Compound & Symmetry & Case & Functional & Remark & Result \\
\hline
BiPO5 & Cc & - & PBE & doubtful & directionally averaged hole effective mass (harmonic mean) 2.318 m_0 \\
ZrTa2N3 & C2/m & at 10 GPa & WC & - & electronic DOS in a window of about ±0.4 eV centered on the Fermi energy 0.374 states/eV per atom \\
Sn₂OF₂ & C2/m, monoclinic & - & LDA & doubtful: it includes the strain energy of another functional's geometry & formation energy -2.04 eV per atom \\
Ti3MoSi4 & Pm & - & PBE & - & electronic DOS in a window of about ±0.2 eV centered on the Fermi energy 0.587 states/eV per atom \\